Calculated properties

GW (G0W0@HSE06) run on Mg2Na2SbAs (#129), 2:2 superlattice finished: calculated band gap = 2.01 eV
optB86b-vdW run on YInO2 (#166) finished: density of states within about 0.2 eV of the Fermi level = 0.211 states/eV per atom, mean Fermi velocity = 5.330 10⁵ m/s
r2SCAN run on PtCoLaAs2 (#119) finished: density of states within about 0.4 eV of the Fermi level = 0.474 states/eV per atom, spin polarisation near the Fermi level = -11.95 %, largest spin moment on one atom = 1.647 μB
r2SCAN+rVV10 run on SrTa2S5O (Cm), +2% uniaxial strain along [001], other dimensions held finished: energy relative to the unstrained cell = 1.518 meV/atom, uniaxial stress, positive in tension = 1.096 GPa
PBEsol run on Sn3Fe6Si2Ge (#71) finished: density of states within about 0.4 eV of the Fermi level = 0.757 states/eV per atom, shear modulus (Hill average) = 30.26 GPa, Young's modulus (Hill average) = 86.20 GPa, highest zone-centre vibration of the computed cell = 284.6 cm⁻¹, energy of mixing from Fe2SnGe and Fe2SnSi in the Fm-3m structure = 4.519 meV/atom, Poisson's ratio (Hill average) = 0.424
PET-OMAD-S (machine-learned potential) run on ZnMgSSe (#115), +2% (001) biaxial strain finished: volume = 22.8 Å³ per atom
PBEsol run on GaAlZn2Ca (#22) finished: density = 4.814 g/cm³, mean distance to the nearest neighbour = 2.626 Å, mean distance from Al to its 8 nearest neighbours = 2.722 Å, mean distance from Ga to its 8 nearest neighbours = 2.722 Å
r2SCAN+D3(BJ) run on epsilon-InSe (P-6m2), +2.4% uniaxial strain along [0001] finished: volume = 30.1 Å³ per atom
PBEsol run on beta-chromium(II) diphosphate (remark: not the ground state; without LO-TO splitting) finished: top optical phonon = 1107 cm⁻¹
mBEEF run on CsH2I (#59), +2.4% (001) biaxial strain finished: energy relative to the unstrained cell = 1.210 meV/atom, mean in-plane stress, positive in tension = 0.270 GPa
HSE06 run on HgZn3TeS3 (Cm) finished: calculated band gap = 1.20 eV
r2SCAN+D3(BJ)-ATM run on Si2CN4 (#41), [001], [100] shear strain component = +0.75% finished: lowest optical phonon at the zone centre (negative if imaginary) = 95.98 cm⁻¹, mean electronic relative permittivity = 3.348, long-wavelength refractive index (mean over directions) = 1.830
PBEsol run on Fe6Co4NiPd (C2/m) finished: energy of formation = 0.05 eV per atom
r2SCAN run on Ca2LaTaO6 (C2/m) finished: mean distance from the Ta site to its 6 nearest neighbours = 2.000 Å
HSE06 run on Be4ZnSSe4 (#119) finished: volume = 17.6 Å³ per atom
LDA run on B5P3BiSb (R3m) (remark: doubtful: it includes the strain energy of another functional's geometry) finished: energy of formation = 0.16 eV per atom
r2SCAN+rVV10 run on InB4PAs4 (#82) finished: volume = 15.4 Å³ per atom
PBEsol+D3(BJ) run on CdMgSTe (#156), ε_[0001] = -0.5%, uniaxial finished: volume = 27.9 Å³ per atom
MACE-MPA-0 (machine-learned potential) run on CuLi2 (#123) finished: lowest optical phonon at the zone centre (negative if imaginary) = 64.92 cm⁻¹
r2SCAN run on Ga2BP3 (#156), uniaxially strained by +2.4% along [0001], zero transverse strain finished: energy relative to the unstrained cell = 7.493 meV/atom, uniaxial stress, positive in tension = 5.671 GPa
r2SCAN+D3(BJ)-ATM run on Ca2YAgSe4 (P2/m) finished: mean electronic relative permittivity = 6.332, long-wavelength refractive index (mean over directions) = 2.516
PET-OMAD-S (machine-learned potential) run on HgLiRbTe2 (#119) (remark: without LO-TO splitting) finished: top optical phonon = 270 cm⁻¹
HSE06 run on CdZnAt4 (#17), 2:2 superlattice finished: calculated band gap = 2.60 eV
rVV10 run on CuNCO (#63) finished: hole mass (harmonic mean over directions) = 1.111 m_e, shear modulus (Hill average) = 11.60 GPa, Young's modulus (Hill average) = 29.66 GPa, highest zone-centre vibration of the computed cell = 2070 cm⁻¹, Poisson's ratio (Hill average) = 0.279